Computed values

At the DFT-HSE06 level, a Co dopant on a Pd site (Co(Pd)) in NbPdSi (Pnma, #62) (1 out of 8) shows a substitution energy of 0.87 eV. At the PET-MAD-S 1.6 (machine-learned potential) level, a Pb dopant on an In site (Pb(In)) in SrPtIn (P31m, #157) (1 out of 9) shows a substitution energy of 0.26 eV. At the DFT-r2SCAN level, a Ga dopant on an Au site (Ga(Au)) in Zr₂AuAl₂ (C2/m, #12) (1 out of 6) shows a substitution energy of 0.16 eV. At the r2SCAN+SOC level, a Sn dopant on an As site (Sn(As)) (next to 4 In) in In₃AlAs₂Sb₂ (Pmm2, #25) (1 out of 8) (remark: doubtful: it includes the strain energy of another functional's geometry) shows a substitution energy of 1.35 eV. At the WC level, an In dopant on an Al site (In(Al)) (site 1 of 7) in GaAl₇N₇As (Pm, #6) (1 out of 14) (remark: doubtful: it includes the strain energy of another functional's geometry) shows a substitution energy of 2.59 eV. According to HSE06+D3(BJ), a Se dopant on a Br site (Se(Br)) in RhTe₆Br₃ (R-3c, #167) (1 out of 12) (remark: doubtful: it includes the strain energy of another functional's geometry) has a substitution energy of 1.69 eV. At the DFT-PBEsol level, Bi substituting for Te (site 2 of 2) in Ge7S2Se3Te2 (Cm) (1 in 6) (remark: doubtful: it relaxed to a cell whose proportions differ from the given one's by over 8%) shows a substitution energy of 1.02 eV. According to DFT-HSE06, a Se dopant on a Sb site (Se(Sb)) (site 2 of 4) in GaAl₂PSb₂ (P1, #1) (1 out of 8) (remark: doubtful: it includes the strain energy of another functional's geometry) has a substitution energy of -0.16 eV.